F/Si3/CH3 under 1.5% tensile strain with a hole density of 1.7×10¹³ cm⁻²
functional: VASP (PBE, rigid bands)
Stark shift of Eg: 16 meV